Calculated properties

amorphous HfO2 with 6.7 OH per nm², HfCl4 adsorbed on a full inhibitor layer of CF3COOH (bound by CF3COOH + OH* → C2O2F3* + H2O; 4.2 per nm²), less one molecule per cell,, 1.19 nm² cell, gas at 10 Pa by transition-state theory on ωB97M-V//r²SCAN+rVV10 (remark: not checked against measurements; one patch of a glass that a learned potential made; with estimated vibrations) => log10 of the equilibrium fractional coverage by the intact molecule at 250 °C, ignoring reactions -5.7
phosphosilicate glass with one P to eight Si (modelled as Si32P4O74), reaction P-O + HCl → P-Cl + H-O of one molecule with one P-O bond, at the bond with the lowest transition state found by PBE0-D3(BJ) on r²SCAN+rVV10 geometries (remark: barely checked against measurements; the glass is a bond-switching model; probably about 0.2 eV too low, to judge by coupled cluster on molecules; a higher saddle may lie on the way) => ΔE‡ relative to the molecule's lowest minimum beside the bond 1.55 eV
inward C diffusion at Rh(100), 1.7 C atoms/nm², from its most stable site on the surface to that up to 2.15 Å deep by r²SCAN+rVV10 + harmonic transition-state theory on rescaled rev-vdW-DF2 geometries and vibrations => common logarithm of the first-order rate constant (s⁻¹) at 200 °C -8.3, common logarithm of the first-order rate constant (s⁻¹) at 300 °C -4.6, common logarithm of the first-order rate constant (s⁻¹) at 400 °C -2.0
HfNi4P2 (P42/mnm), r2SCAN structure by r²SCAN + Boltzmann transport with a constant mean free path (remark: not checked against measurements) => transverse orbital magnetoresistance ratio averaged over three axes for field times mean free path of 100 T nm 1.7 %, transverse orbital magnetoresistance ratio averaged over three axes for field times mean free path of 1000 T nm 42 %, three-axis-averaged longitudinal orbital magnetoresistance at Bλ = 100 T·nm 0.59 %, three-axis-averaged longitudinal orbital magnetoresistance at Bλ = 1000 T·nm 12 %
ScNiGa2 (Cmcm), r2SCAN structure, axes a < c < b by r²SCAN+SOC + Boltzmann transport with a constant mean free path (remark: the same calculation in r2SCAN missed its lab check) => Hall carrier density at 295 K from the absolute value of the average Hall coefficient 1.87 ×10²² cm⁻³, Hall mobility at 295 K normalized to a 1 nm mean free path 2.14 cm2/V·s
δ-Ni2Si(100) slab in which one Si atom 3.5 Å below the Ni-terminated surface is replaced by F, axes b < a < c by BEEF-vdW on rescaled rev-vdW-DF2 geometries (remark: the same calculation in rev-vdW-DF2 missed its lab check on pure metals; the clean slab may be magnetic) => substitution energy of F for Si (F referenced to gas-phase HF minus ½ H2, Si to solid Si) 3.84 eV
amorphous SiO2 with 2.1 OSiMe3 and 2.1 OH per nm², F atom (bonded to Si of the surface) of reacted MoF6 (split into CH3F5Mo (with CH3 from the slab, with no bond to the surface) and F (on Si)), coverage 0.69 per nm² by PBEsol ΔSCF on r²SCAN+rVV10 geometries (remark: its lab check passed, but had no case like this; one small patch, and a learned potential made the glass; the surface is metastable, as it has a lower form; other products may be lower) => F 1s core-electron binding energy (CEBE) from the adsorbate-free substrate's vacuum level on a scale anchored to one measured line 691.52 eV
perovskite-phase CaTiO3 with Mg occupying 1 of the Ti sites and La occupying 2 of the Ca sites in 8 formula units, lowest arrangement found, stress-free, space group P1 by DD-PBE0 on r²SCAN+rVV10 geometries (remark: not checked against measurements) => calculated Eg 3.88 eV
Σ13 (52-70)[0001] symmetric tilt grain boundary in hcp Ru by DFT (r2SCAN) (remark: this method missed its lab check) => grain-boundary energy γGB 1.983 J/m^2, Vxs/A 0.31 Å
GaAs, H at an interstitial site adjacent to H at an interstitial site (H_i–H_i), charge 0, Cs but nearly D2d symmetry, local vibrational mode: the highest of 4, mainly a stretch of H-H by DFT (r2SCAN) => fractional contribution of one of the defect's two hydrogen atoms to the kinetic energy of the mode 0.50, mode kinetic energy fraction on the second of the defect's two H atoms 0.50, angle of the mode eigenvector to a ⟨100⟩ axis at the second of the defect's two hydrogen atoms 7 degrees
fcc Cu(111)/O (2.7 atoms/nm²)/hcp Ru(0001) stack, listed from the bottom up, matched at 13:12 surface cells, strained by up to 1.4%, each crystal's close-packed rows turned from the last one's by 16° by DFT (r2SCAN) (remark: an idealized interface; a lower structure may exist) => Bader charge transfer per unit area, O (positive when the O donates electrons) -2.7 e/nm²
yttrium-doped wurtzite GaN (33.3% of cation sites), (0001) film at 0% biaxial strain, one quasi-random Ga32Y16N48 cell by r²SCAN+rVV10 => density (ρ) 5.652 g/cm3, ω_eff,⊥ of the polar phonons (⊥ c) 483 cm⁻¹, effective frequency of polar phonons polarized along c 397 cm⁻¹